Simulation summary

HfO2 [Pca21], Ti on Hf's site next to a vacancy of O, in its lowest form at each charge; r2SCAN (remark: its two charges lie on unlike sites or axes; not checked against measurements); (1+/1−) level relative to the valence band maximum 3.46 eV; d(ET − EV)/dp, +1/-1 level 3 meV/GPa; pressure coefficient of EC − ε(+1/-1) 8 meV/GPa
3C-SiC [F4̄3m], V_Si defect, net spin 2 μB at charge 0 and 3 μB at charge -1, in a metastable form at charge 0; HISS (remark: may be a broken-symmetry spin state; this method missed its lab check); (0/1−) level relative to the valence band maximum 1.82 eV; (0/1−) level's depth below the conduction band minimum 0.94 eV
free-standing 2H-MoSe₂ monolayer with Hf at the Mo site; HSE06 (remark: such values missed their lab check); (1+/0) level relative to the valence band maximum -0.01 eV; (1+/0) level's depth below the conduction band minimum 1.98 eV; position of the +1/0 defect transition level relative to E_vac -5.73 eV; (0/1−) level relative to the valence band maximum 0.76 eV; (0/1−) level's depth below the conduction band minimum 1.21 eV; position of the 0/-1 defect transition level relative to E_vac -4.96 eV
substitutional N at the O site in amorphous InGaZnO₄ quenched at 3 K/ps, at an O site originally bonded to Ga at 1.84 Å, Ga at 1.86 Å, In at 2.20 Å; r2SCAN (remark: a learned potential made the glass; not checked against measurements, and a related check on crystals missed; one site in one model; includes a lasting rearrangement of the glass); (1+/1−) level relative to the valence band maximum 0.49 eV
ordered In₀.₇₅Al₀.₂₅As [P4̄3m], Ti_Al defect, an ordered alloy; r2SCAN+rVV10 with HSE06 band edges (remark: spin-orbit coupling matters here, and is left out; less sure for a partly filled d or f shell; this method missed its lab check); (1+/0) level relative to the valence band maximum 0.80 eV; (1+/0) level's depth below the conduction band minimum 0.24 eV
α-quartz SiO₂ [P3₂21], V_O–As_Si complex, net spin 0 μB at charge +1 and 1 μB at charge 0, in a metastable form at charge 0; HSE06; (1+/0) level relative to the valence band maximum 5.13 eV; (1+/0) level's depth below the conduction band minimum 2.70 eV
free-standing 2H-WSe₂ monolayer with F at the Se site; r2SCAN+rVV10 (remark: such values missed their lab check); (1+/0) level relative to the valence band maximum 0.78 eV; (1+/0) level's depth below the conduction band minimum 0.92 eV; position of the +1/0 defect transition level relative to E_vac -4.56 eV; (0/1−) level relative to the valence band maximum 1.72 eV; (0/1−) level's depth below the conduction band minimum -0.02 eV; position of the 0/-1 defect transition level relative to E_vac -3.62 eV
Si, Cᵢ–As_Si complex, in its lowest form at each charge; r2SCAN; (1+/0) level relative to the valence band maximum 0.46 eV; d(ET − EV)/dp, +1/0 level -9 meV/GPa; pressure coefficient of EC − ε(+1/0) -9 meV/GPa
adatom of O on free-standing monolayer MoS2 (2H) under 2% biaxial compression; r2SCAN+rVV10 + spin-orbit coupling (remark: such values missed their lab check); (0/1−) level relative to the valence band maximum 2.20 eV; (0/1−) level's depth below the conduction band minimum -0.28 eV; position of the 0/-1 defect transition level relative to E_vac -3.83 eV
α-Al₂O₃ [R3̄c], As_O defect; G0W0@r2SCAN + r2SCAN relaxation energies (remark: the host's gap may be too narrow; not converged with the cell's size; not checked against measurements); (1+/0) level relative to the valence band maximum 4.54 eV; (0/1−) level relative to the valence band maximum 5.45 eV
beta-Si3N4 [P63/m], As on Si's site, net spin 1 μB at charge -2 and 0 μB at charge -3; HISS (remark: it has rearranged away from the named sites; one charge is never the lowest (negative U); this method missed its lab check); (2−/3−) level relative to the valence band maximum 5.39 eV; (2−/3−) level's depth below the conduction band minimum 1.23 eV
β-Ga₂O₃ [C2/m], Ni_Ga defect, on the 4i site with 6 O neighbours at a mean 2.00 Å; r2SCAN with HSE06 band edges (remark: less sure for a partly filled d or f shell; the host's gap may be too narrow; this method missed its lab check); (1+/0) level relative to the valence band maximum 1.63 eV; (1+/0) level's depth below the conduction band minimum 2.56 eV; (0/1−) level relative to the valence band maximum 2.27 eV; (0/1−) level's depth below the conduction band minimum 1.92 eV
wurtzite GaN [P63mc], Ta on Ga's site; DD-RSH-CAM (remark: spin-orbit coupling matters here, and is left out; less sure for a partly filled d or f shell); (2+/1+) level relative to the valence band maximum 3.39 eV; (2+/1+) level's depth below the conduction band minimum 0.25 eV
vanadium on Hf's site beside a vacancy of S in free-standing monolayer 1T-HfS2; r2SCAN+rVV10 (remark: such values missed their lab check); (2+/1+) level relative to the valence band maximum 0.18 eV; (2+/1+) level's depth below the conduction band minimum 1.45 eV; position of the +2/+1 defect transition level relative to E_vac -6.53 eV; (1+/0) level relative to the valence band maximum 0.93 eV; (1+/0) level's depth below the conduction band minimum 0.70 eV; position of the +1/0 defect transition level relative to E_vac -5.78 eV
free-standing 2H-WS₂ monolayer with Ti at the W site; r2SCAN+rVV10 + spin-orbit coupling (remark: such values missed their lab check); (0/1−) level relative to the valence band maximum 0.50 eV; (0/1−) level's depth below the conduction band minimum 1.22 eV; position of the 0/-1 defect transition level relative to E_vac -5.23 eV; (1−/2−) level relative to the valence band maximum 1.58 eV; (1−/2−) level's depth below the conduction band minimum 0.13 eV; position of the -1/-2 defect transition level relative to E_vac -4.14 eV
ferroelectric orthorhombic ZrO₂, Ni_Zr defect; HSE06 (remark: less sure for a partly filled d or f shell; the host's gap may be too narrow; this method missed its lab check); (2+/1−) level relative to the valence band maximum 1.15 eV; (2+/1−) level's depth below the conduction band minimum 4.37 eV; (1−/2−) level relative to the valence band maximum 1.30 eV; (1−/2−) level's depth below the conduction band minimum 4.23 eV; (2−/3−) level relative to the valence band maximum 5.09 eV; (2−/3−) level's depth below the conduction band minimum 0.43 eV
B₄C [Cm], Asᵢ defect; HSE06 (remark: a lower state may be missing; the host's gap may be too narrow; the guest may have taken a host atom's site; this method missed its lab check); (1+/1−) level relative to the valence band maximum 1.80 eV; (1+/1−) level's depth below the conduction band minimum 2.00 eV
HfZrO4 [P-1], interstitial Al, an ordered alloy; DD-RSH-CAM (remark: a lower state may be missing; this method missed its lab check); (3+/1+) level relative to the valence band maximum 5.12 eV; (3+/1+) level's depth below the conduction band minimum 1.40 eV
cubic In₂O₃, Hᵢ–V_O complex, net spin 1 μB at charge +2 and 0 μB at charge +1, in a metastable form at charge +2; DD-r2SCAN (remark: one charge is never the lowest (negative U); the pair isn't bound at some charges); (2+/1+) level relative to the valence band maximum 1.96 eV; (2+/1+) level's depth below the conduction band minimum 1.56 eV
B-Ta₂O₅, C_O defect, on the 8f site with 2 Ta neighbours at a mean 1.92 Å; G0W0@r2SCAN + r2SCAN relaxation energies (remark: the host's gap is unsure; not converged with the cell's size; not checked against measurements); (2+/1+) level relative to the valence band maximum 3.40 eV
hafnon (HfSiO₄), V_Si defect, net spin 1 μB at charge -3 and 0 μB at charge -4, in a metastable form at charge -4; HSE06 (remark: one charge is never the lowest (negative U)); (3−/4−) level relative to the valence band maximum 3.06 eV; (3−/4−) level's depth below the conduction band minimum 4.19 eV
an extra Al atom in organosilicate glass (SiCOH) with two methyl groups to three Si, mean over cells' lowest sites; r2SCAN (remark: not checked against measurements; the glass is a bond-switching model); (2+/1+) level relative to the valence band maximum 0.36 eV; (1+/0) level relative to the valence band maximum 4.49 eV
Au_ad on free-standing puckered single-layer GeSe; dielectric-dependent range-separated hybrid r2SCAN (remark: such values missed their lab check); (1+/0) level relative to the valence band maximum 1.04 eV; (1+/0) level's depth below the conduction band minimum 1.62 eV; position of the +1/0 defect transition level relative to E_vac -4.48 eV; (0/1−) level relative to the valence band maximum 1.42 eV; (0/1−) level's depth below the conduction band minimum 1.23 eV; position of the 0/-1 defect transition level relative to E_vac -4.09 eV
zinc-blende CdS [F4̄3m], In_Cd defect; DD-RSH-CAM + a hydrogenic model with r2SCAN's band mass (remark: this method missed its lab check); (1+/0) level relative to the valence band maximum 2.65 eV; (1+/0) level's depth below the conduction band minimum 0.03 eV; vs measured: CdS (P63mc): defect level below the conduction band 0.03 eV (for In, donor), defect level below the conduction band 0.03 eV (for In, donor, on Cd site)
ferroelectric LiNbO3 [R3c], Ge on Li's site; DD-RSH-CAM; (3+/1+) level relative to the valence band maximum 4.94 eV; (3+/1+) level's depth below the conduction band minimum 1.35 eV
aluminum interstitial in amorphous Na₂Si₂O₅, mean over cells' lowest sites; r2SCAN+rVV10 on r2SCAN geometries (remark: not checked against measurements; a learned potential made the glass; charge or spin leaves the guest in some cells; a charge between them is left out, as it didn't stay on the guest); (3+/1+) level relative to the valence band maximum 3.19 eV
Pb-for-B substitution in a suspended h-BN monolayer; dielectric-dependent range-separated hybrid r2SCAN (remark: such values missed their lab check); (1+/0) level relative to the valence band maximum 1.16 eV; position of the +1/0 defect transition level relative to E_vac -6.69 eV; (0/1−) level relative to the valence band maximum 3.30 eV; position of the 0/-1 defect transition level relative to E_vac -4.54 eV
MgO, Alᵢ defect; HSE06 (remark: a lower state may be missing; a charge may not be stable; the host's gap may be too narrow; this method missed its lab check); (3+/2+) level relative to the valence band maximum 4.46 eV; (3+/2+) level's depth below the conduction band minimum 2.07 eV; (2+/1+) level relative to the valence band maximum 4.64 eV; (2+/1+) level's depth below the conduction band minimum 1.90 eV
rhombohedral AlF₃, Nᵢ defect; DD-RSH-CAM (remark: a lower state may be missing; the host's gap may be too wide; this method missed its lab check); (1+/0) level relative to the valence band maximum 6.31 eV; (1+/0) level's depth below the conduction band minimum 9.21 eV; (0/1−) level relative to the valence band maximum 10.56 eV; (0/1−) level's depth below the conduction band minimum 4.95 eV
Si on S's site in free-standing monolayer 1T-SnS2; r2SCAN+rVV10 + spin-orbit coupling (remark: such values missed their lab check); (1−/2−) level relative to the valence band maximum 2.48 eV; (1−/2−) level's depth below the conduction band minimum -0.53 eV; position of the -1/-2 defect transition level relative to E_vac -4.63 eV